Computed values

| crystal | space group | case | functional | remark | result |
|---|---|---|---|---|---|
| Ta₄W₂Mo₃ intermetallic | P3̄m1 | point defect Hf_Ta (next to 7 Mo, 4 Ta and 3 W), dopant: Hf, 6.25% | MS1 | - | DOS near E_F (about ±0.4 eV) 0.647 states/eV per atom |
| CaAl₄ intermetallic | I4/mmm | point defect Cd_Ca, 1/9 substitution | r²SCAN | - | DOS near E_F (about ±0.4 eV) 0.311 states/eV per atom |
| Ca₂ScPt₄Si₃ (calcium scandium platinum silicide) | C222 | point defect Oᵢ[0], 30 atoms/cell | r²SCAN | doubtful: the average over energy may be far from the value at the Fermi level itself, and can even change the other way | DOS near E_F (about ±0.4 eV) 0.472 states/eV per atom |
| Ta₄V₃C₇ (tantalum vanadium carbide) | R3̄m | point defect P_C (site 4 of 4), dopant: P, 14.3% | MS-B86bl | - | DOS near E_F (about ±0.4 eV) 0.487 states/eV per atom |
| Ta₃Nb₂CN₄ | P3m1 | point defect N_C[0], 40 atoms/cell | PBEsol | - | DOS near E_F (about ±0.4 eV) 0.274 states/eV per atom |
| Ca₄Au₃Bi intermetallic | R3̄m | - | SOGGA | - | DOS near E_F (about ±0.4 eV) 0.501 states/eV per atom |
| L12 TaRh₃ | Pm3̄m | point defect Mn_Ta, 1/8 substitution | r²SCAN | - | DOS near E_F (about ±0.4 eV) 0.654 states/eV per atom; spin polarization near the Fermi level 7.35 %; total spin magnetic moment of the cell 4 μ_B; highest spin moment of any atom 4.090 μ_B |
| CaC6 | P63/mmc | B substituting for C, 8.33% B | HSE06 | - | DOS near E_F (about ±0.4 eV) 0.177 states/eV per atom |
| La₄GePTe₂ | P2/m | point defect Vac_La[0] (next to 1 Ge, 2 P and 3 Te), 32 atoms/cell | r²SCAN | - | DOS near E_F (about ±0.4 eV) 0.207 states/eV per atom |
| RhIn2S4 | Imma | neutral In interstitial, 28-atom cell | PBEsol | - | DOS near E_F (about ±0.4 eV) 0.182 states/eV per atom |
| Ag3Te | Pm-3m | Pb substituting for Ag, 1 in 24 | r²SCAN | - | DOS near E_F (about ±0.4 eV) 0.199 states/eV per atom |
| TaNbMo₂C₂ (tantalum niobium molybdenum carbide) | P3m1 | - | r²SCAN | - | DOS near E_F (about ±0.4 eV) 0.370 states/eV per atom |
| Ir₇Cu intermetallic | Fm3̄m | - | HSE06 | - | DOS near E_F (about ±0.4 eV) 0.831 states/eV per atom |
| HfNb₇Al₂C₆ (hafnium niobium aluminum carbide) | P3m1 | point defect B_C (site 6 of 6), dopant: B, 16.7% | HSE06 | - | DOS near E_F (about ±0.4 eV) 0.185 states/eV per atom |
| V16SiC4 | C2/m | - | HSE06 | - | DOS near E_F (about ±0.4 eV) 0.482 states/eV per atom |
| Au14CuIn | Amm2 | neutral Au vacancy (site 1 of 7), 32-atom cell | PBEsol | - | DOS near E_F (about ±0.4 eV) 0.298 states/eV per atom |
| AuInSn | F-43m | neutral In-on-Au antisite, 24-atom cell | optB88-vdW | doubtful | DOS near E_F (about ±0.4 eV) 0.382 states/eV per atom |
| A15 Mo₃Ge | - | point defect Bi_Mo, 1/24 substitution | LDA | - | DOS near E_F (about ±0.4 eV) 0.553 states/eV per atom |
| MgIrO₄ (magnesium iridium oxide) | P2₁/c | - | LDA | - | DOS near E_F (about ±0.4 eV) 0.652 states/eV per atom |
| Ba₂WAlO₆ (barium tungsten aluminum oxide) | I4/mmm | - | HSEsol | - | DOS near E_F (about ±0.4 eV) 0.396 states/eV per atom |
| Ta3Nb4N7 | I4/mmm | B substituting for N (site 4 of 4), 14.3% B | r2SCAN+SOC | - | DOS near E_F (about ±0.4 eV) 0.379 states/eV per atom |
| TaMoS₃Te | P2/m | point defect In_Mo, 1/4 substitution | rVV10 | - | DOS near E_F (about ±0.4 eV) 0.512 states/eV per atom |
| SnSi₅C₄Ge₂ | Pm | point defect Vac_Si[0] (site 2 of 5), 24 atoms/cell | LDA | doubtful | DOS near E_F (about ±0.4 eV) 0.146 states/eV per atom |
| La5GaAl2 | I4/mcm | Zn substituting for Al, 1 in 8 | PBEsol | - | DOS near E_F (about ±0.4 eV) 1.090 states/eV per atom |
| filled skutterudite SrRu₄Sb₁₂ | - | point defect In_Sb, 1/24 substitution | r2SCAN+SOC | - | DOS near E_F (about ±0.4 eV) 0.501 states/eV per atom |
| Ba₄ScBi₃O₁₂ (barium scandium bismuth oxide) | Im3̄m | point defect Pb_Bi, 1/6 substitution | HSE06 | doubtful: the cells may differ in a second way, such as a distortion that only some of them made, so their differences needn't come from the stated change | DOS near E_F (about ±0.4 eV) 0.085 states/eV per atom |
| TiMoS4 | P-6m2 | Hf substituting for Ti, 1 in 4 | LDA | - | DOS near E_F (about ±0.4 eV) 0.266 states/eV per atom |
| Ba3ZrTa2O9 | P4/mmm | - | HSE06 | - | DOS near E_F (about ±0.4 eV) 0.157 states/eV per atom |
| Zr₃Mn₈Ga intermetallic | P3m1 | point defect Vac_Mn[0] (next to 6 Mn), 36 atoms/cell | PBEsol | - | DOS near E_F (about ±0.4 eV) 1.196 states/eV per atom; spin polarization near the Fermi level 3.27 %; highest spin moment of any atom 1.665 μ_B |
| SrNiSi (strontium nickel silicide) | P4/nmm | point defect Vac_Sr[0], 24 atoms/cell | r²SCAN | - | DOS near E_F (about ±0.4 eV) 0.681 states/eV per atom |
| Zr₂CuAs₄ (zirconium copper arsenide) | P4̄m2 | - | LDA | - | DOS near E_F (about ±0.4 eV) 0.274 states/eV per atom |
| Nb₆WC₂N₅ | P1 | - | HSE06 | - | DOS near E_F (about ±0.4 eV) 0.265 states/eV per atom |